Calculations on Cd2InGaO5 [P63/mmc, no. 194] (under biaxial strain of +0.8% in the (10-10) plane) with PBE (remark: doubtful: the gap is so narrow that the bands may be inverted) yield an electron band mass of 0.09 m_0.
Calculations on In4AlN5 [R-3m, no. 166] with optB88-vdW yield an electron band mass of 0.10 m_0.
With PBE, we obtain for In2GaP3 [Imm2, no. 44] ([010] axis strained uniaxially by -1.6%) a computed minimum direct energy gap of 0.961 eV.
With r²SCAN, we obtain for B6N5As [Cm, no. 8] an electron band mass of 0.44 m_0.
With HSE03, we obtain for a 2D sheet of MnSb2F12 (+0.75% in-plane uniaxial strain perpendicular to the shortest lattice vector) a computed energy gap of 4.40 eV.
Calculations on wurtzite GaSb [P63mc] with AM05 yield a B_0 of 50 GPa. As measured, GaSb (beta-Sn type) has a bulk modulus of 58.8 GPa (high-pressure phase, extrapolated to zero pressure, EDXD).
Calculations on Sr2AlTaO6 [P4/mmm, no. 123] with r²SCAN yield a lattice parameter along the a axis of 3.932 Å, a length of lattice vector c of 7.813 Å, a density of 6.588 g cm⁻³ and an avg. NN distance r_NN of 2.084 Å.
With MACE-MPA-0 (machine-learned potential), we obtain for TaGaP [P-62m, no. 189] a V/N of 15.8 Å³/atom.
Calculations on BaSrMg4Sb4 [P-3m1, no. 164] with revPBE yield a hole effective mass (harmonic mean over directions) of 0.234 m_0.
Calculations on cubic perovskite PbZrO3 with PBEsol yield a min. optical phonon freq. at Γ (imag. as negative) of -131.8 cm-1.
With HSE06@PBE, we obtain for orthorhombic perovskite NaTaO3 [Pnma, no. 62] ([001] axis strained uniaxially by -1%) a computed minimum direct energy gap of 4.422 eV. In the lab, unstrained NaTaO3 (Pnma) shows a band gap of 3.91 eV.
With SevenNet-l3i5+D3(BJ) (machine-learned potential), we obtain for PbZn3Te4 [P3m1, no. 156] a V/N of 31.9 Å³/atom.
With LDA, we obtain for WMo3Se3Te5 [Pm, no. 6] (under biaxial strain of -3% in the (001) plane) a density of states within about 0.4 eV of the Fermi energy of 0.320 states/eV per atom.
With PBEsol, we obtain for Au3Cd2 [C2/m, no. 12] ([010] axis strained uniaxially by -1%) a largest Cd–ligand distance in the first coordination shell of 3.024 Å and a mean transverse normal strain of 0.519 %.
Calculations on ScPb2SbO6 [Imm2, no. 44] (under biaxial strain of -0.8% in the (100) plane) with PBE yield a V/N of 13.8 Å³/atom.
Calculations on HgCd2S2Se [Imm2] with Stillinger-Weber (force field) yield a V/N of 25.9 Å³/atom.